{"formula": "orthorhombic Ta2C", "sg": "Pbcn", "xc": "r²SCAN, intrinsic part, bands filled at 300 K", "r²SCAN intrinsic SHC for a spin current polarized along its flow direction [ħ/e S/cm]": 63, "spin Hall conductivity (r2SCAN) [ħ/e S/cm]": -1044}
{"formula": "tetragonal ZrNbCu", "sg": "P4/nmm", "xc": "r2SCAN", "density [g/cm3]": 7.83, "decomposition energy ΔE_d (compound minus competing phases) [meV per atom]": 34, "E_coh [eV atom⁻¹]": 5.41, "DOS at E_F [per eV per atom]": 0.84}